DFT results

Mg6SiO8 (space group Fm-3m), Sb substituting for Mg, 1 in 12; DFT-LDA (remark: doubtful); calculated largest energy gap near the Fermi level 1.801 eV; calculated energy gap between occupied and unoccupied states 0.000 eV
zirconium nitride Zr₄N₃ (space group R3m); r²SCAN; D(E) averaged from about 0.4 eV below to about 0.4 eV above EF 0.448 states/eV per atom
cadmium nitride CdN₆ (space group C2); SOGGA; me* 0.79 mₑ
Y₂IrNiAl intermetallic (space group Imm2); r²SCAN; a-axis lattice constant 4.147 Å; lattice constant b 8.463 Å; c-axis length 5.540 Å; density 7.783 g cm⁻³; mean nearest-neighbour distance 2.672 Å; minimum nearest-neighbour distance 2.498 Å
ordered Si₀.₅Ge₀.₅(100) (space group Fmmm), 13.7 Å film with H-terminated surfaces; BEEF-vdW; CBM depth below vacuum 4.08 eV
PdFe4Pt2 (space group Cm); GGA-PBEsol (remark: doubtful: the cell and its end members may not have kept one structure); excess enthalpy over a mechanical mixture of C2/m PdPt₆ and C2/m PdFe₆ -111.3 meV atom⁻¹
Pb6STe5 (space group P-3m1), (10-10) surface, 7.8 Å film; GGA-PBEsol; CBM depth below vacuum 4.21 eV
PdNi₂Sn₄ intermetallic (space group C2/m); PET-OMat-S (machine-learned potential); bulk modulus B0 93 GPa
Zr₂TiS₃Se₃ (space group Cm), 2D sheet, layer count 1; HSEsol; CBM depth below vacuum 5.30 eV
ordered AuRhGeSe₃.₅S₀.₅ (space group Cm); GGA-PBEsol; mean atomic volume 20.9 Å³ per atom
platinum nickel phosphide Pt₆Ni₅P (space group Immm), (001) surface, 11.5 Å thick film; r2SCAN+rVV10 (remark: doubtful: it includes the strain energy of another functional's geometry); specific surface energy 2.45 J/m^2
zirconium nickel carbide Zr₄NiC₃ (space group P6₃/mmc), chlorine on the carbon site (ClC) (site 1 of 2), 1 in every 18 substituted; PET-MAD-S 1.6 (machine-learned potential); ΔE_sub -0.35 eV